Simulation summary

Cs5CuAs2 (R-3m, no. 166) was studied in PET-OMat-S+D3(BJ) (machine-learned potential) (remark: without LO-TO splitting), where its maximum zone-center phonon frequency (no LO-TO splitting) equals 248 cm⁻¹.
HfTa6Mo2 (C2/m, no. 12) was studied in PET-OMAD-S (machine-learned potential) (remark: without LO-TO splitting), where its maximum zone-center phonon frequency (no LO-TO splitting) equals 202 cm⁻¹.
WMoSiGe3 (Cm, no. 8) was studied in MACE-MPA-0 (machine-learned potential) (remark: without LO-TO splitting), where its maximum zone-center phonon frequency (no LO-TO splitting) equals 308 cm⁻¹.
Within PBEsol, Co2CuAl2 (I4/mmm) (remark: without LO-TO splitting) is found to have a maximum zone-center phonon frequency (no LO-TO splitting) of 317 cm⁻¹.